We ran PBEsol on a neutral interstitial H atom (H_i) in K2NaInP2 [No. 15] (supercell size: 24 atoms, reference: pure elements) and found that its formation energy is 1.0 eV. We ran r2SCAN on the (010) facet of Li2NbO3 [No. 12] (slab thickness = 13.2 Å) and found that its electron affinity (EA) is 3.0 eV. We ran PET-OMat-S (machine-learned potential) on ordered MgSe0.5Te0.5 [No. 122] and found that its Hill-averaged shear modulus GH is 13.62 GPa, its E_VRH is 36.73 GPa, its elastic stiffness c11 is 50.97 GPa, its elastic stiffness c12 is 34.67 GPa, its elastic stiffness c13 is 35.15 GPa and its elastic stiffness c33 is 51.89 GPa. We ran optB86b-vdW on the (001) facet of ZrNiSi [No. 139] (slab thickness = 12.9 Å) and found that its DOS near EF (about ±0.2 eV) is 0.625 states/eV per atom. We ran PET-OMat-S (machine-learned potential) on a neutral Pd-on-Cu antisite in NbPd6Cu [P4/mmm] (32-atom cell, from the pure elements) and found that its formation energy is 0.2 eV. When the (10-10) facet of GaAl5 [No. 164] (slab thickness = 7.4 Å) is calculated with r2SCAN, the mean nearest-neighbour (NN) spacing is 2.748 Å, the slab thickness between the outermost nuclei is 6.352 Å and the shortest interatomic contact is 2.717 Å. When the (100) facet of BaFeP [No. 129] (slab thickness = 5.7 Å) is calculated with r²SCAN+SOC, the surface energy σ is 0.8 J/m^2. When the (010) facet of sodium peroxide [No. 71] (slab thickness = 4.8 Å) is calculated with HISS, the theoretical energy band gap is 3.8 eV. We ran HSE06 on an Au dopant on a Zn site (AuZn) (next to 4 Se) in ordered Hg0.5Zn0.5Se0.5Te0.5 [No. 115] (sublattice concentration 1/8) and found that its theoretical widest gap in the density of states around EF is 0.338 eV, its theoretical HOMO-LUMO energy gap ΔEHL is 0.000 eV, its cell spin magnetic moment is 1 Bohr magnetons and its maximum local spin moment is 0.215 Bohr magnetons. When a 2D sheet of ordered Sb2SSe0.5Te1.5 [No. 8] (1-layer-thick film) is calculated with LDA (remark: doubtful), the electron affinity (EA) is 5.2 eV. We ran SCAN+rVV10 on RbK5AsBi [No. 187] and found that its enthalpy of formation is -0.4 eV atom⁻¹. We ran HISS on Mo substituting for Cu in Cu3AsS4 [P-43m] (1 in 12) (remark: doubtful: a missing or small moment may come from starting with too little spin, or none) and found that its DOS near EF (about ±0.4 eV) is 0.209 states/eV per atom.